| formula | space group | method | remark | magnetization M [μB/atom] |
|---|---|---|---|---|
| Co2NiNaO6 | C2/m | r²SCAN+U | - | 0.0 |
| SnCs2O2Se | Cmcm | r²SCAN+rVV10 | - | 0.0 |
| NaPt6Zn5 | I4/mmm | r2SCAN | - | 0.0 |
| Os3Hf5 | P6_3/mcm | PBE | - | 0.0 |
| delafossite CuTaN2 | R-3m | r²SCAN+rVV10 | - | 0.0 |
| Zr(OH)4 | Cmmm | r²SCAN+D4 | - | 0.0 |
| RaKTeF | P4/nmm | HSE06 | - | 0.0 |
| LiBa | Cmcm | PBE | - | 0.0 |
| IrTlF8 | P-1 | r2SCAN | - | 0.0 |
| MoNa2Cl4 | P4/mmm | r²SCAN+U+rVV10 | - | 0.0 |
| CsNaH2 | Cmcm | r2SCAN | - | 0.0 |
| Ba2AuN | Fd-3m | r²SCAN+rVV10 | - | 0.0 |
| AlCu5Pt4 | P4/m | r2SCAN | - | 0.0 |
| Li2ReAl | P4/nmm | r2SCAN | - | 0.0 |
| MgCd2MnTe4 | Pmn21 | r²SCAN+rVV10 | - | 0.0 |
| ScTmO3 | R32 | r2SCAN | 4f moments left out | 0.0 |
| Zn2CsF5 | Fdd2 | PBE | - | 0.0 |
| Al2PbS4 | Cccm | r²SCAN+rVV10 | - | 0.0 |
| KBS2O8 | P1 | HSE06 | - | 0.0 |
| BeNa2H4 | Fddd | r2SCAN | - | 0.0 |
| AlBi3O6 | R3 | r²SCAN+rVV10 | - | 0.0 |
| ScAlO3 perovskite | Pnma | r²SCANh | - | 0.0 |
| sodium cyanate | R3m | PBE | - | 0.0 |
| K2ZnC2O6 | R-3m | r²SCAN+rVV10 | - | 0.0 |
| Pb3Zr5B | P6_3/mcm | PBEsol | - | 0.0 |
| 1T-lithium titanium disulfide | P-3m1 | PBE | - | 0.0 |
| Ga2EuH8 | I4/m | r2SCAN | - | 0.6 |
| iridium diphosphide | P2_1/c | r2SCAN | - | 0.0 |
| ThPt2 | Cmcm | r2SCAN | - | 0.0 |
| Au2TeSe | Cm | r²SCAN+D4 | - | 0.0 |
| AcCs3Br6 | P2_1/c | PBE | - | 0.0 |
| TaSe2Cl2 | P-1 | r²SCAN+rVV10 | - | 0.0 |